DFT results

B$_2$CHg$_3$Ru$_9$ (P-3m1)
functional: GGA-PBE
enthalpy of formation: 0.35 eV atom⁻¹

ScSi2NbTe8 (Cm), neutral Si vacancy (next to 1 Nb and 3 Te), 36-atom cell
functional: GGA-PBEsol
remark: doubtful
net magnetic moment of the simulation cell (spin only): 0.115 μB
highest spin moment of any atom: 0.060 μB

Ba2SnPbO6, (100) film, about 9 Å thick
functional: HSEsol
ionization potential (IP): 6.96 eV

GaAl2N3 (P63mc), neutral N vacancy (next to 3 Al and 1 Ga), 48-atom cell
functional: r²SCAN
net magnetic moment of the simulation cell (spin only): 1 μB
highest spin moment of any atom: 0.097 μB

AsBaFe$_2$P (I4mm), (100)-oriented surface, 3.8 Å thick film
functional: GGA-PBEsol
remark: doubtful
average distance from each atom to its closest neighbor: 2.394 Å
slab thickness between the outermost nuclei: 3.639 Å
smallest interatomic separation: 2.145 Å

hawleyite (cadmium sulphide), (110)-oriented surface, 6.3 Å thick film
functional: GGA-PBEsol
EA: 4.23 eV
experiment: CdS (P63mc): electron affinity 4.5 eV

Al$_3$AsGaP$_3$ (R3m), (11-20)-oriented surface, 3.9 Å thick film
functional: PET-MAD-S 1.6+D3(BJ) (machine-learned potential)
surface energy σ: 0.87 J/m2

CN$_2$Ti$_2$V (P3m1), (11-20)-oriented surface, 7.4 Å thick film
functional: GGA-PBEsol
average distance from each atom to its closest neighbor: 1.969 Å
slab thickness between the outermost nuclei: 5.991 Å
smallest interatomic separation: 1.885 Å

GeO$_8$SiSn$_2$ (Immm)
functional: r²SCAN
harmonic average of the effective mass of holes over crystal directions: 1.367 m_0

CoNiSi$_6$Ti (I4mm), (100)-oriented surface, 3.6 Å thick film
functional: LDA
work function Φ: 4.89 eV

AsGa$_2$N, slab cut parallel to the (11-20) plane, ≈7-Å-thick layer, indices in the ordered crystal's lattice basis
functional: HSE
remark: doubtful: this k-mesh is coarse for a metal
EA: 4.04 eV

GeN$_8$Si$_5$ (I-4), $\mathrm{V_{N}}^{0}$ center (next to 3 Si), 28 atoms per supercell, pure elements as reference
functional: LDA
remark: doubtful: it includes the strain energy of another functional's geometry
defect formation energy: 5.78 eV

epsilon-indium(III) sulfide
functional: PBE0@PBE
calculated smallest direct gap: 2.369 eV
experiment: In2S3 (β, I41/amd): smallest direct gap 2.03 eV (300 K, optical)

HfMoN2 (P-6m2), (11-20) surface, 7.3 Å film
functional: GGA-PBE
remark: doubtful: it includes the strain energy of another functional's geometry
surface energy σ: 2.18 J/m2

CrW$_3$ (Fm-3m)
functional: PET-OMat-S (machine-learned potential)
transverse sound velocity v$_t$ of the polycrystalline aggregate: 2.733 km s⁻¹
Debye temperature from elastic wave velocities: 367.7 K

CdIrO$_6$Sr$_3$ (R-3c), $\mathrm{Fe_{Ir}}$ center, site fraction 1/4
functional: r²SCAN
remark: doubtful: it includes the strain energy of another functional's geometry
substitution energy E$_{sub}$: -1.57 eV

MoNb, slab cut parallel to the (010) plane, ~9 Å slab cut parallel to {110} of the cubic parent structure, with Re occupying the outermost Mo sites
functional: GGA-PBE
work function Φ: 4.54 eV

K$_3$P (potassium phosphide) (P6$_3$/mmc), (0001)-oriented surface, 5.1 Å thick film
functional: PBE+D3
ionization potential (IP): 2.08 eV

D03 Mg$_3$Pr
functional: SCAN
remark: not the ground state
highest spin moment of any atom: 2.199 μB

FeNi, slab cut parallel to the (101) plane, ~10 Å slab cut parallel to {111} of the cubic parent structure, with Ru occupying the outermost Fe sites
functional: GGA-PBEsol
DOS within ~0.2 eV of E$_F$: 1.089 states/eV per atom
spin polarisation of the electronic states near the Fermi level: -18.06 %
highest spin moment of any atom: 2.755 μB

Ag$_3$Ta (Pm-3m), (111)-oriented surface, 4.8 Å thick film
functional: GGA-PBE
surface energy σ: 0.76 J/m2

mixed-valence perovskite AuCl$_3$Cs, $\mathrm{O_{i}}^{0}$ center, simulation box of 30 atoms
functional: HSE06@PBE
calculated widest band gap in the vicinity of the Fermi level: 1.575 eV
calculated HOMO-LUMO energy gap ΔE$_{HL}$: 0.928 eV

HfS$_2$Si$_2$Zr (Imma)
functional: PET-OMat-S+D3(BJ) (machine-learned potential)
bulk modulus K: 134 GPa

MgO$_2$Zn, slab cut parallel to the (001) plane, thickness of about 11 Å, with substitution of the outermost Zn by Cu
functional: GGA-PBE
work function Φ: 4.64 eV